DFT results

With HSE06, we obtain for F_O-V_O in monoclinic zirconium dioxide (in its lowest form at each charge) (remark: not checked against measurements) a relaxation volume (charge +1, Fermi level at the valence band top) of -0.1 Å³, a relaxation volume (charge +1, Fermi level at the conduction band bottom) of -0.7 Å³, a slope of the formation energy with tensile biaxial strain in the (001) plane (charge +1, Fermi level at the valence band top) of 22 meV/% and a slope of the formation energy with tensile strain under uniaxial stress along [100] (charge +1, Fermi level at the valence band top) of 23 meV/%.
With r2SCAN, we obtain for the point defect H_i in tetragonal dititanium nitride (space group P42/mnm, tetragonal) (most stable site, H next to 4 Ti) (remark: rough, from a coarse k-mesh) a relaxation volume of 0.7 Å³.